Calculated properties

crystal  system  method  remark  quadrupole coupling C_Q of ¹⁷O [MHz]
amorphous In-Ga-Zn oxide (In:Ga:Zn = 3:2:1)  O atom (bonded to 2 In and 2 Ga; 2.80 Å from the defect) at interstitial H (charge -1; as a hydroxyl; nearest metals Ga at 2.5 Å, Ga at 2.6 Å, Ga at 2.6 Å, In at 2.8 Å and In at 2.8 Å)  LAK on r2SCAN geometries  such values missed their lab check; a learned potential made the glass; it may ionize in a larger cell; metals trap two of the electrons, and in HSE06 such forms are almost never as stable as charge +1; includes a lasting rearrangement of the glass  -2.16
a-In–Ga–Zn–O with cation ratio In:Ga:Zn = 1:3:6  O atom (bonded to 1 Ga and 2 Zn at 1.81 to 1.94 Å), non-defective cell, melt-quench realization 6  r2SCAN with semicore states  such values missed their lab check; a learned potential made the glass  4.04